- Ta₃Sc₆C₆S₂Br [P-3m1, #164]: DFT (r2SCAN) volume 13.8 A^3/atom